Relaxed structures from a DFT study of these cases:
- MoCl5 adsorbed on a full inhibitor layer of acetone (bound by acetone → C3H5O* + ½ H2; 3.4 per nm²) on bare TiN(100)
- the reaction MoCl5 → MoCl4* + Cl* at a full inhibitor layer of acetone (bound by acetone → C3H5O* + ½ H2; 3.4 per nm²) on bare TiN(100)
- MoCl5 adsorbed on a full inhibitor layer of acetone (bound by acetone → C3H5O* + ½ H2; 3.4 per nm²), less one molecule per cell, on bare TiN(100)
- the reaction MoCl5 → MoCl4* + Cl* at a full inhibitor layer of acetone (bound by acetone → C3H5O* + ½ H2; 3.4 per nm²), less one molecule per cell, on bare TiN(100)

They can include metastable forms and reference structures, such as a clean host or a free molecule. Learned potentials proposed many of the starting structures, and made any amorphous part.

A slab (C18Cl5H30MoN80O6Ti80, net moment 2.7 μB), relaxed in r2SCAN+rVV10 with the first 80 atoms held:
220
Lattice="13.3585 0 0 0 13.3585 0 0 0 27.5" pbc="T T F"
N 0 0 6
N 6.679 0 6
Ti 4.676 0.668 6
Ti 11.355 0.668 6
N 2.672 1.336 6
N 9.351 1.336 6
Ti 0.668 2.004 6
Ti 7.347 2.004 6
N 5.343 2.672 6
N 12.023 2.672 6
Ti 3.34 3.34 6
Ti 10.019 3.34 6
N 1.336 4.008 6
N 8.015 4.008 6
Ti 6.011 4.676 6
Ti 12.691 4.676 6
N 4.008 5.343 6
N 10.687 5.343 6
Ti 2.004 6.011 6
Ti 8.683 6.011 6
N 0 6.679 6
N 6.679 6.679 6
Ti 4.676 7.347 6
Ti 11.355 7.347 6
N 2.672 8.015 6
N 9.351 8.015 6
Ti 0.668 8.683 6
Ti 7.347 8.683 6
N 5.343 9.351 6
N 12.023 9.351 6
Ti 3.34 10.019 6
Ti 10.019 10.019 6
N 1.336 10.687 6
N 8.015 10.687 6
Ti 6.011 11.355 6
Ti 12.691 11.355 6
N 4.008 12.023 6
N 10.687 12.023 6
Ti 2.004 12.691 6
Ti 8.683 12.691 6
Ti 0 0 8.112
Ti 6.679 0 8.112
N 4.676 0.668 8.112
N 11.355 0.668 8.112
Ti 2.672 1.336 8.112
Ti 9.351 1.336 8.112
N 0.668 2.004 8.112
N 7.347 2.004 8.112
Ti 5.343 2.672 8.112
Ti 12.023 2.672 8.112
N 3.34 3.34 8.112
N 10.019 3.34 8.112
Ti 1.336 4.008 8.112
Ti 8.015 4.008 8.112
N 6.011 4.676 8.112
N 12.691 4.676 8.112
Ti 4.008 5.343 8.112
Ti 10.687 5.343 8.112
N 2.004 6.011 8.112
N 8.683 6.011 8.112
Ti 0 6.679 8.112
Ti 6.679 6.679 8.112
N 4.676 7.347 8.112
N 11.355 7.347 8.112
Ti 2.672 8.015 8.112
Ti 9.351 8.015 8.112
N 0.668 8.683 8.112
N 7.347 8.683 8.112
Ti 5.343 9.351 8.112
Ti 12.023 9.351 8.112
N 3.34 10.019 8.112
N 10.019 10.019 8.112
Ti 1.336 10.687 8.112
Ti 8.015 10.687 8.112
N 6.011 11.355 8.112
N 12.691 11.355 8.112
Ti 4.008 12.023 8.112
Ti 10.687 12.023 8.112
N 2.004 12.691 8.112
N 8.683 12.691 8.112
Ti 4.669 0.649 10.233
Ti 11.36 0.673 10.236
N 9.353 1.329 10.228
Ti 0.663 1.982 10.218
Ti 7.356 1.997 10.232
N 5.343 2.664 10.242
Ti 3.338 3.338 10.226
Ti 10.019 3.328 10.218
N 1.336 4.01 10.235
Ti 6.017 4.668 10.23
Ti 12.692 4.68 10.224
N 4.006 5.335 10.245
N 10.689 5.348 10.231
Ti 2.011 6.038 10.22
Ti 8.684 6.006 10.214
N 6.674 6.682 10.235
Ti 4.646 7.332 10.217
Ti 11.348 7.38 10.225
N 9.348 8.014 10.248
Ti 0.669 8.665 10.228
Ti 7.373 8.698 10.215
N 5.345 9.352 10.235
Ti 3.336 10.024 10.231
Ti 10.018 10.019 10.24
N 1.327 10.693 10.24
Ti 6.017 11.376 10.228
Ti 12.664 11.367 10.242
Ti 2.011 12.716 10.227
Ti 8.688 12.672 10.246
N 6.684 0.001 10.265
N 2.675 1.341 10.263
N 12.028 2.675 10.265
N 8.015 4.005 10.265
N 13.351 6.68 10.252
N 2.67 8.024 10.267
N 12.025 9.361 10.27
N 8.014 10.687 10.276
N 4.007 12.019 10.263
N 10.681 12.026 10.276
N 13.355 13.355 10.255
Ti 5.344 2.666 12.234
Ti 1.334 4.008 12.212
Ti 10.683 5.33 12.209
Ti 6.683 6.669 12.218
Ti 5.328 9.355 12.213
Ti 1.335 10.678 12.217
N 4.689 0.672 12.309
N 11.343 0.676 12.304
Ti 9.379 1.39 12.27
N 0.694 2.021 12.288
N 7.334 2.005 12.293
N 3.335 3.341 12.338
N 10.046 3.362 12.295
N 12.69 4.689 12.345
Ti 4.011 5.341 12.326
N 1.981 6.006 12.293
N 8.679 6.01 12.331
Ti 0.007 6.694 12.34
N 4.697 7.346 12.291
N 11.33 7.337 12.294
N 0.694 8.69 12.312
N 7.318 8.655 12.284
N 10.025 10.018 12.313
N 6 11.339 12.339
N 1.982 12.688 12.293
N 8.674 12.688 12.308
Ti 0.002 0.012 12.362
Ti 7.98 4.016 12.435
N 6.007 4.674 12.386
Ti 9.339 7.989 12.384
Ti 12.023 9.371 12.432
N 3.333 10.023 12.361
N 12.694 11.367 12.357
Ti 4.012 12.038 12.37
Ti 10.643 12.025 12.412
Ti 6.706 13.33 12.391
Ti 2.677 1.344 12.457
Ti 12.046 2.687 12.452
Ti 2.679 8.014 12.456
Ti 7.997 10.642 12.46
H 8.595 1.284 14.181
H 2.679 11.902 14.349
O 2.887 1.173 14.382
O 12.325 2.51 14.369
O 8.178 3.847 14.4
O 2.928 7.709 14.382
H 10.178 8.804 14.424
O 12.236 9.159 14.356
O 7.912 10.217 14.402
H 12.048 6.528 14.51
H 12.316 13.222 14.473
H 2.479 5.101 14.628
C 13.241 0.366 14.749
C 9.36 1.841 14.724
C 9.249 8.284 14.666
C 3.496 5.438 14.776
C 3.748 6.79 14.822
C 12.991 6.966 14.814
H 5.419 8.127 14.829
C 3.579 12.311 14.797
Cl 6.831 13.214 14.829
H 10.338 1.43 14.943
Cl 10.338 12.04 14.881
C 13.147 1.718 15.007
C 9.112 3.185 14.992
C 13.04 8.337 14.971
C 3.543 0.307 15.1
C 8.241 9.18 15.076
H 4.179 4.763 15.277
H 9.415 7.444 15.336
H 1.296 9.698 15.262
H 10.583 4.653 15.38
H 0.282 6.356 15.428
C 5.018 7.298 15.419
H 0.549 13.143 15.375
H 1.266 3.157 15.545
H 5.768 6.513 15.524
H 4.126 11.659 15.466
C 9.955 3.954 15.949
C 0.674 9.018 15.854
H 4.878 1.723 15.996
C 0.625 2.412 16.027
C 4.237 0.887 16.285
Mo 8.821 0.281 16.423
H 4.802 7.7 16.413
H 1.32 8.32 16.379
C 7.535 8.966 16.37
H 6.587 9.498 16.413
H 10.591 3.308 16.548
H 1.245 1.72 16.59
H 9.301 4.543 16.594
H 7.42 7.905 16.588
H 0.119 9.633 16.566
H 13.315 2.941 16.71
H 4.836 0.159 16.825
H 3.471 1.287 16.956
H 8.174 9.396 17.147
Cl 7.531 1.915 17.495
Cl 10.787 0.786 17.573
Cl 8.087 11.911 17.794

A slab (C18Cl5H30MoN80O6Ti80, net moment 2.7 μB), relaxed in r2SCAN+rVV10 with the first 80 atoms held:
220
Lattice="13.3585 0 0 0 13.3585 0 0 0 27.5" pbc="T T F"
N 0 0 6
N 6.679 0 6
Ti 4.676 0.668 6
Ti 11.355 0.668 6
N 2.672 1.336 6
N 9.351 1.336 6
Ti 0.668 2.004 6
Ti 7.347 2.004 6
N 5.343 2.672 6
N 12.023 2.672 6
Ti 3.34 3.34 6
Ti 10.019 3.34 6
N 1.336 4.008 6
N 8.015 4.008 6
Ti 6.011 4.676 6
Ti 12.691 4.676 6
N 4.008 5.343 6
N 10.687 5.343 6
Ti 2.004 6.011 6
Ti 8.683 6.011 6
N 0 6.679 6
N 6.679 6.679 6
Ti 4.676 7.347 6
Ti 11.355 7.347 6
N 2.672 8.015 6
N 9.351 8.015 6
Ti 0.668 8.683 6
Ti 7.347 8.683 6
N 5.343 9.351 6
N 12.023 9.351 6
Ti 3.34 10.019 6
Ti 10.019 10.019 6
N 1.336 10.687 6
N 8.015 10.687 6
Ti 6.011 11.355 6
Ti 12.691 11.355 6
N 4.008 12.023 6
N 10.687 12.023 6
Ti 2.004 12.691 6
Ti 8.683 12.691 6
Ti 0 0 8.112
Ti 6.679 0 8.112
N 4.676 0.668 8.112
N 11.355 0.668 8.112
Ti 2.672 1.336 8.112
Ti 9.351 1.336 8.112
N 0.668 2.004 8.112
N 7.347 2.004 8.112
Ti 5.343 2.672 8.112
Ti 12.023 2.672 8.112
N 3.34 3.34 8.112
N 10.019 3.34 8.112
Ti 1.336 4.008 8.112
Ti 8.015 4.008 8.112
N 6.011 4.676 8.112
N 12.691 4.676 8.112
Ti 4.008 5.343 8.112
Ti 10.687 5.343 8.112
N 2.004 6.011 8.112
N 8.683 6.011 8.112
Ti 0 6.679 8.112
Ti 6.679 6.679 8.112
N 4.676 7.347 8.112
N 11.355 7.347 8.112
Ti 2.672 8.015 8.112
Ti 9.351 8.015 8.112
N 0.668 8.683 8.112
N 7.347 8.683 8.112
Ti 5.343 9.351 8.112
Ti 12.023 9.351 8.112
N 3.34 10.019 8.112
N 10.019 10.019 8.112
Ti 1.336 10.687 8.112
Ti 8.015 10.687 8.112
N 6.011 11.355 8.112
N 12.691 11.355 8.112
Ti 4.008 12.023 8.112
Ti 10.687 12.023 8.112
N 2.004 12.691 8.112
N 8.683 12.691 8.112
Ti 4.669 0.65 10.233
Ti 11.36 0.674 10.237
N 9.353 1.329 10.228
Ti 0.664 1.982 10.218
Ti 7.355 1.996 10.232
N 5.343 2.664 10.241
Ti 3.338 3.337 10.225
Ti 10.019 3.328 10.218
N 1.336 4.011 10.234
Ti 6.017 4.668 10.23
Ti 12.692 4.68 10.223
N 4.006 5.334 10.245
N 10.689 5.348 10.231
Ti 2.011 6.038 10.22
Ti 8.684 6.006 10.214
N 6.674 6.682 10.235
Ti 4.646 7.332 10.216
Ti 11.349 7.38 10.224
N 9.348 8.014 10.248
Ti 0.669 8.665 10.228
Ti 7.372 8.698 10.215
N 5.345 9.352 10.235
Ti 3.336 10.023 10.231
Ti 10.018 10.019 10.24
N 1.327 10.693 10.24
Ti 6.017 11.375 10.228
Ti 12.664 11.367 10.241
Ti 2.01 12.716 10.226
Ti 8.687 12.673 10.247
N 6.684 0.001 10.265
N 2.675 1.341 10.263
N 12.028 2.675 10.265
N 8.015 4.005 10.265
N 13.351 6.68 10.252
N 2.67 8.024 10.267
N 12.025 9.361 10.27
N 8.014 10.687 10.275
N 4.006 12.019 10.263
N 10.681 12.026 10.277
N 13.355 13.355 10.255
Ti 5.344 2.665 12.234
Ti 1.334 4.008 12.211
Ti 10.683 5.33 12.209
Ti 6.684 6.668 12.218
Ti 5.328 9.355 12.214
Ti 1.335 10.678 12.217
N 4.688 0.671 12.31
N 11.343 0.677 12.304
Ti 9.379 1.391 12.272
N 0.694 2.021 12.286
N 7.334 2.004 12.294
N 3.334 3.341 12.337
N 10.047 3.362 12.294
N 12.691 4.69 12.344
Ti 4.011 5.341 12.325
N 1.981 6.007 12.291
N 8.679 6.01 12.33
Ti 0.007 6.694 12.339
N 4.696 7.345 12.291
N 11.33 7.338 12.294
N 0.694 8.69 12.312
N 7.317 8.655 12.284
N 10.025 10.018 12.313
N 6 11.339 12.339
N 1.982 12.688 12.293
N 8.674 12.688 12.308
Ti 0.003 0.012 12.363
Ti 7.98 4.015 12.437
N 6.006 4.674 12.386
Ti 9.339 7.989 12.384
Ti 12.022 9.371 12.433
N 3.333 10.023 12.362
N 12.693 11.367 12.356
Ti 4.011 12.04 12.363
Ti 10.642 12.025 12.412
Ti 6.707 13.329 12.392
Ti 2.676 1.346 12.461
Ti 12.047 2.687 12.454
Ti 2.68 8.013 12.457
Ti 7.997 10.642 12.46
H 8.602 1.269 14.186
H 2.685 11.902 14.347
O 2.879 1.175 14.378
O 12.331 2.511 14.369
O 8.18 3.842 14.399
O 2.928 7.706 14.38
H 10.179 8.805 14.427
O 12.237 9.159 14.356
O 7.911 10.214 14.402
H 12.047 6.53 14.508
H 12.312 13.223 14.468
H 2.459 5.101 14.617
C 13.239 0.364 14.745
C 9.367 1.837 14.72
C 9.249 8.282 14.664
C 3.476 5.431 14.779
C 3.737 6.78 14.829
C 12.991 6.966 14.812
H 5.443 8.071 14.819
C 3.572 12.317 14.814
Cl 6.83 13.203 14.831
H 10.344 1.428 14.944
Cl 10.336 12.039 14.882
C 13.146 1.715 15.009
C 9.115 3.178 14.991
C 13.041 8.337 14.971
C 3.539 0.312 15.102
C 8.239 9.177 15.074
H 4.149 4.75 15.285
H 9.414 7.441 15.333
H 1.298 9.696 15.264
H 10.541 4.686 15.404
H 0.281 6.354 15.427
C 5.005 7.281 15.436
H 0.543 13.137 15.371
H 4.12 11.668 15.484
H 1.246 3.166 15.573
H 5.731 6.483 15.595
C 0.675 9.016 15.854
H 4.898 1.723 15.965
C 0.618 2.4 16.04
C 9.948 3.946 15.957
C 4.242 0.907 16.275
Mo 8.813 0.272 16.424
H 4.774 7.735 16.403
H 1.321 8.317 16.378
C 7.528 8.956 16.364
H 6.582 9.491 16.407
H 10.612 3.302 16.529
H 1.247 1.705 16.588
H 9.284 4.49 16.631
H 7.408 7.893 16.573
H 0.12 9.631 16.567
H 13.301 2.904 16.735
H 4.83 0.182 16.83
H 3.486 1.339 16.937
H 8.166 9.376 17.147
Cl 7.517 1.9 17.495
Cl 10.782 0.789 17.57
Cl 8.119 11.887 17.796

A slab (C18H30N80O6Ti80), relaxed in r2SCAN+rVV10 with the first 80 atoms held:
214
Lattice="13.3585 0 0 0 13.3585 0 0 0 25" pbc="T T F"
N 0 0 6
N 6.679 0 6
Ti 4.676 0.668 6
Ti 11.355 0.668 6
N 2.672 1.336 6
N 9.351 1.336 6
Ti 0.668 2.004 6
Ti 7.347 2.004 6
N 5.343 2.672 6
N 12.023 2.672 6
Ti 3.34 3.34 6
Ti 10.019 3.34 6
N 1.336 4.008 6
N 8.015 4.008 6
Ti 6.011 4.676 6
Ti 12.691 4.676 6
N 4.008 5.343 6
N 10.687 5.343 6
Ti 2.004 6.011 6
Ti 8.683 6.011 6
N 0 6.679 6
N 6.679 6.679 6
Ti 4.676 7.347 6
Ti 11.355 7.347 6
N 2.672 8.015 6
N 9.351 8.015 6
Ti 0.668 8.683 6
Ti 7.347 8.683 6
N 5.343 9.351 6
N 12.023 9.351 6
Ti 3.34 10.019 6
Ti 10.019 10.019 6
N 1.336 10.687 6
N 8.015 10.687 6
Ti 6.011 11.355 6
Ti 12.691 11.355 6
N 4.008 12.023 6
N 10.687 12.023 6
Ti 2.004 12.691 6
Ti 8.683 12.691 6
Ti 0 0 8.112
Ti 6.679 0 8.112
N 4.676 0.668 8.112
N 11.355 0.668 8.112
Ti 2.672 1.336 8.112
Ti 9.351 1.336 8.112
N 0.668 2.004 8.112
N 7.347 2.004 8.112
Ti 5.343 2.672 8.112
Ti 12.023 2.672 8.112
N 3.34 3.34 8.112
N 10.019 3.34 8.112
Ti 1.336 4.008 8.112
Ti 8.015 4.008 8.112
N 6.011 4.676 8.112
N 12.691 4.676 8.112
Ti 4.008 5.343 8.112
Ti 10.687 5.343 8.112
N 2.004 6.011 8.112
N 8.683 6.011 8.112
Ti 0 6.679 8.112
Ti 6.679 6.679 8.112
N 4.676 7.347 8.112
N 11.355 7.347 8.112
Ti 2.672 8.015 8.112
Ti 9.351 8.015 8.112
N 0.668 8.683 8.112
N 7.347 8.683 8.112
Ti 5.343 9.351 8.112
Ti 12.023 9.351 8.112
N 3.34 10.019 8.112
N 10.019 10.019 8.112
Ti 1.336 10.687 8.112
Ti 8.015 10.687 8.112
N 6.011 11.355 8.112
N 12.691 11.355 8.112
Ti 4.008 12.023 8.112
Ti 10.687 12.023 8.112
N 2.004 12.691 8.112
N 8.683 12.691 8.112
N 6.678 0.004 10.232
Ti 4.649 0.656 10.214
Ti 11.358 0.697 10.23
Ti 0.67 1.984 10.229
Ti 7.369 2.021 10.216
N 5.342 2.668 10.23
Ti 3.333 3.344 10.228
Ti 10.013 3.325 10.231
N 1.332 4.01 10.241
Ti 6.016 4.672 10.225
Ti 12.686 4.672 10.233
N 4.005 5.338 10.248
N 10.688 5.346 10.241
Ti 2.008 6.033 10.228
Ti 8.686 6.003 10.228
N 6.678 6.683 10.232
Ti 4.649 7.335 10.214
Ti 11.358 7.377 10.23
Ti 0.67 8.663 10.229
Ti 7.369 8.701 10.216
N 5.342 9.347 10.23
Ti 3.333 10.023 10.228
Ti 10.013 10.004 10.231
N 1.332 10.69 10.241
Ti 6.016 11.351 10.225
Ti 12.686 11.351 10.233
N 4.005 12.017 10.248
N 10.688 12.025 10.241
Ti 2.008 12.712 10.228
Ti 8.686 12.682 10.228
N 2.671 1.342 10.269
N 9.35 1.33 10.254
N 12.026 2.677 10.271
N 8.016 4.011 10.268
N 13.353 6.676 10.257
N 2.671 8.021 10.269
N 9.35 8.009 10.254
N 12.026 9.357 10.271
N 8.016 10.69 10.268
N 13.353 13.355 10.257
Ti 5.34 2.677 12.212
Ti 1.332 4.001 12.221
Ti 10.674 5.336 12.221
Ti 6.687 6.664 12.207
Ti 5.34 9.357 12.212
Ti 1.332 10.681 12.221
Ti 10.674 12.015 12.221
Ti 6.687 13.343 12.207
Ti 0.012 0.013 12.334
N 4.703 0.671 12.282
N 11.332 0.661 12.309
Ti 9.354 1.36 12.335
N 0.693 2.009 12.318
N 7.318 1.988 12.295
N 10.033 3.348 12.329
Ti 4.012 5.348 12.328
N 1.987 6.005 12.317
Ti 0.012 6.692 12.334
N 11.332 7.34 12.309
N 4.702 7.351 12.282
Ti 9.354 8.039 12.335
N 0.693 8.688 12.318
N 7.318 8.667 12.295
N 10.033 10.027 12.329
Ti 4.012 12.027 12.328
N 1.987 12.684 12.317
Ti 2.688 1.339 12.44
Ti 12.021 2.676 12.448
N 3.336 3.344 12.351
Ti 7.981 4.011 12.446
N 6.006 4.678 12.375
N 12.687 4.683 12.354
N 8.677 6.015 12.351
Ti 2.688 8.018 12.441
Ti 12.021 9.355 12.447
N 3.336 10.023 12.351
Ti 7.981 10.69 12.446
N 6.006 11.357 12.375
N 12.687 11.363 12.354
N 8.677 12.694 12.351
O 3.005 1.099 14.399
O 12.236 2.461 14.382
O 8.092 3.774 14.397
O 3.005 7.778 14.399
O 12.236 9.141 14.382
O 8.092 10.454 14.397
H 8.083 1.112 14.543
H 12.075 6.496 14.522
H 8.084 7.791 14.543
H 12.075 13.175 14.522
H 2.651 5.167 14.664
H 2.652 11.846 14.664
C 3.859 0.223 14.845
H 5.513 1.607 14.824
C 3.658 5.539 14.805
C 3.859 6.902 14.844
H 5.512 8.286 14.825
C 3.659 12.218 14.804
C 13 0.272 14.854
C 8.984 1.625 14.855
C 12.999 6.951 14.854
C 8.985 8.305 14.855
C 13.051 1.641 14.984
C 8.962 2.996 14.985
C 13.051 8.321 14.984
C 8.962 9.676 14.985
H 1.336 2.98 15.21
H 10.55 4.405 15.178
H 1.336 9.659 15.21
H 10.551 11.084 15.178
H 4.372 4.888 15.293
H 4.373 11.567 15.292
C 5.118 0.789 15.437
H 9.705 1.061 15.432
H 0.316 6.345 15.444
C 5.117 7.468 15.437
H 9.706 7.74 15.432
H 0.316 13.024 15.444
H 5.888 0.029 15.579
H 5.887 6.708 15.58
C 0.716 2.327 15.834
C 9.964 3.735 15.815
C 0.716 9.007 15.834
C 9.964 10.414 15.815
H 10.648 3.073 16.339
H 10.648 9.753 16.339
H 4.881 1.224 16.413
H 1.367 1.632 16.355
H 4.88 7.903 16.413
H 1.367 8.311 16.356
H 0.191 2.967 16.548
H 9.42 4.361 16.527
H 0.191 9.646 16.548
H 9.42 11.041 16.526

A slab (C18H30N80O6Ti80), relaxed in r2SCAN+rVV10 with the first 80 atoms held:
214
Lattice="13.3585 0 0 0 13.3585 0 0 0 25" pbc="T T F"
N 0 0 6
N 6.679 0 6
Ti 4.676 0.668 6
Ti 11.355 0.668 6
N 2.672 1.336 6
N 9.351 1.336 6
Ti 0.668 2.004 6
Ti 7.347 2.004 6
N 5.343 2.672 6
N 12.023 2.672 6
Ti 3.34 3.34 6
Ti 10.019 3.34 6
N 1.336 4.008 6
N 8.015 4.008 6
Ti 6.011 4.676 6
Ti 12.691 4.676 6
N 4.008 5.343 6
N 10.687 5.343 6
Ti 2.004 6.011 6
Ti 8.683 6.011 6
N 0 6.679 6
N 6.679 6.679 6
Ti 4.676 7.347 6
Ti 11.355 7.347 6
N 2.672 8.015 6
N 9.351 8.015 6
Ti 0.668 8.683 6
Ti 7.347 8.683 6
N 5.343 9.351 6
N 12.023 9.351 6
Ti 3.34 10.019 6
Ti 10.019 10.019 6
N 1.336 10.687 6
N 8.015 10.687 6
Ti 6.011 11.355 6
Ti 12.691 11.355 6
N 4.008 12.023 6
N 10.687 12.023 6
Ti 2.004 12.691 6
Ti 8.683 12.691 6
Ti 0 0 8.112
Ti 6.679 0 8.112
N 4.676 0.668 8.112
N 11.355 0.668 8.112
Ti 2.672 1.336 8.112
Ti 9.351 1.336 8.112
N 0.668 2.004 8.112
N 7.347 2.004 8.112
Ti 5.343 2.672 8.112
Ti 12.023 2.672 8.112
N 3.34 3.34 8.112
N 10.019 3.34 8.112
Ti 1.336 4.008 8.112
Ti 8.015 4.008 8.112
N 6.011 4.676 8.112
N 12.691 4.676 8.112
Ti 4.008 5.343 8.112
Ti 10.687 5.343 8.112
N 2.004 6.011 8.112
N 8.683 6.011 8.112
Ti 0 6.679 8.112
Ti 6.679 6.679 8.112
N 4.676 7.347 8.112
N 11.355 7.347 8.112
Ti 2.672 8.015 8.112
Ti 9.351 8.015 8.112
N 0.668 8.683 8.112
N 7.347 8.683 8.112
Ti 5.343 9.351 8.112
Ti 12.023 9.351 8.112
N 3.34 10.019 8.112
N 10.019 10.019 8.112
Ti 1.336 10.687 8.112
Ti 8.015 10.687 8.112
N 6.011 11.355 8.112
N 12.691 11.355 8.112
Ti 4.008 12.023 8.112
Ti 10.687 12.023 8.112
N 2.004 12.691 8.112
N 8.683 12.691 8.112
N 6.679 0.004 10.232
Ti 4.651 0.656 10.216
Ti 11.359 0.699 10.228
Ti 0.668 1.984 10.229
Ti 7.37 2.022 10.216
N 5.343 2.669 10.23
Ti 3.333 3.343 10.227
Ti 10.012 3.324 10.233
N 1.332 4.01 10.24
Ti 6.017 4.674 10.229
Ti 12.686 4.672 10.233
N 4.006 5.338 10.245
N 10.687 5.346 10.24
Ti 2.007 6.035 10.226
Ti 8.682 6.001 10.225
N 6.677 6.685 10.24
Ti 4.651 7.336 10.218
Ti 11.355 7.375 10.232
Ti 0.67 8.663 10.229
Ti 7.369 8.705 10.222
N 5.343 9.348 10.232
Ti 3.334 10.022 10.23
Ti 10.015 10.002 10.228
N 1.334 10.69 10.241
Ti 6.014 11.353 10.219
Ti 12.688 11.354 10.23
N 4.006 12.017 10.247
N 10.69 12.026 10.24
Ti 2.01 12.713 10.227
Ti 8.686 12.677 10.235
N 2.67 1.342 10.268
N 9.35 1.329 10.253
N 12.026 2.678 10.271
N 8.016 4.01 10.269
N 13.351 6.676 10.255
N 2.671 8.022 10.269
N 9.347 8.007 10.25
N 12.027 9.357 10.265
N 8.018 10.69 10.268
N 13.354 13.355 10.254
Ti 5.341 2.677 12.213
Ti 1.33 4.002 12.219
Ti 10.677 5.336 12.221
Ti 6.686 6.669 12.224
Ti 5.344 9.363 12.214
Ti 1.334 10.68 12.221
Ti 10.68 12.02 12.223
Ti 6.686 13.338 12.208
Ti 0.015 0.011 12.332
N 4.705 0.671 12.285
N 11.334 0.661 12.307
Ti 9.351 1.355 12.333
N 0.694 2.01 12.319
N 7.319 1.988 12.295
N 3.335 3.342 12.347
N 10.034 3.348 12.33
Ti 4.009 5.343 12.322
N 1.982 6.006 12.305
Ti 0.007 6.697 12.335
N 4.7 7.35 12.288
N 11.331 7.338 12.305
Ti 9.325 8.02 12.33
N 0.693 8.689 12.32
N 7.321 8.678 12.319
N 10.039 10.028 12.316
N 12.69 11.365 12.348
Ti 4.006 12.032 12.327
N 1.99 12.684 12.319
Ti 2.687 1.342 12.44
Ti 12.019 2.674 12.448
N 6.004 4.677 12.382
N 12.686 4.684 12.356
N 8.677 6.013 12.35
Ti 2.688 8.016 12.446
Ti 12.021 9.364 12.421
N 3.338 10.022 12.358
N 6.008 11.36 12.355
N 8.682 12.692 12.37
Ti 7.982 4.012 12.451
Ti 8.018 10.688 12.454
H 10.097 8.687 14.348
O 3.002 1.103 14.399
O 12.23 2.457 14.382
O 8.095 3.779 14.399
O 2.972 7.73 14.397
O 12.199 9.175 14.376
O 8.089 10.478 14.41
H 8.085 1.117 14.54
H 12.037 6.526 14.541
H 12.072 13.165 14.524
H 2.517 5.122 14.643
H 2.661 11.844 14.67
C 3.859 0.231 14.844
H 5.501 1.628 14.824
C 3.532 5.46 14.797
C 3.789 6.811 14.832
H 5.503 8.095 14.778
C 3.664 12.225 14.807
C 12.996 0.267 14.853
C 8.982 1.629 14.861
C 12.967 6.985 14.854
C 9.171 8.412 14.85
C 13.046 1.636 14.983
C 8.963 2.999 14.989
C 13.02 8.355 14.974
C 8.277 9.415 15.141
H 1.335 2.969 15.211
H 10.558 4.401 15.187
H 1.312 9.69 15.17
H 4.223 4.78 15.281
H 4.385 11.58 15.294
C 5.119 0.801 15.431
H 9.7 1.062 15.44
H 0.287 6.385 15.447
C 5.073 7.317 15.414
H 0.314 13.022 15.443
H 9.252 7.58 15.54
H 5.896 0.046 15.558
H 5.806 6.523 15.569
C 0.709 2.321 15.834
C 9.962 3.736 15.823
C 0.697 9.044 15.806
H 6.435 9.745 16.196
H 1.353 8.35 16.323
H 4.887 1.222 16.414
H 1.356 1.626 16.362
H 10.639 3.074 16.356
H 4.855 7.784 16.379
C 7.447 9.387 16.391
H 0.183 2.965 16.544
H 9.416 4.368 16.528
H 0.181 9.689 16.521
H 7.419 8.399 16.846
H 7.9 10.081 17.105
